DFT results

WC run on Hf₃CO₂ (I4/mmm, #139), on the lattice of Hf3CN2 finished: average DOS within approximately ±0.2 eV of the Fermi level = 0.356 states/eV per atom
HSE06 hybrid DFT run on MnAu₂ (Immm, #71), on the lattice of MnPt2 finished: average DOS within approximately ±0.2 eV of the Fermi level = 0.289 states/eV per atom, spin polarisation in the vicinity of the Fermi level = -27.39 %, largest single-site spin moment (m_max) = 4.340 Bohr magnetons; vs experiment: unstrained MnAu2 (CaC2 type, I4/mmm): ordered moment 3 μB (for Mn)
MS-B86bl run on VFeF₆ (R-3, #148) finished: average DOS within approximately ±0.2 eV of the Fermi level = 0.549 states/eV per atom, spin polarisation in the vicinity of the Fermi level = -100 %, largest single-site spin moment (m_max) = 4.125 Bohr magnetons
r2SCAN meta-GGA run on cobalt metal (Co) (Pm-3n, #223) finished: average DOS within approximately ±0.2 eV of the Fermi level = 1.071 states/eV per atom, spin polarisation in the vicinity of the Fermi level = -76.10 %, largest single-site spin moment (m_max) = 1.992 Bohr magnetons; vs experiment: Co (phase not stated): ordered moment 1.71 μB (for Co, spin moment, 3d plus 4s, neutron diffraction)
MS2 run on Hf₂SiO (P6₃/mmc, #194) finished: average DOS within approximately ±0.2 eV of the Fermi level = 0.268 states/eV per atom
r2SCAN meta-GGA run on MnFe₂Co₃ (P4/mmm, #123) finished: average DOS within approximately ±0.2 eV of the Fermi level = 0.185 states/eV per atom, spin polarisation in the vicinity of the Fermi level = 56.80 %, largest single-site spin moment (m_max) = 3.385 Bohr magnetons
SCAN run on ordered Hf₁.₅Ti₀.₅CN (P4mm, #99) finished: average DOS within approximately ±0.2 eV of the Fermi level = 0.226 states/eV per atom
TM run on ordered Sn₀.₂₅Si₀.₂₅Ge₀.₅ (R3m, #160), at 1 GPa finished: average DOS within approximately ±0.2 eV of the Fermi level = 0.066 states/eV per atom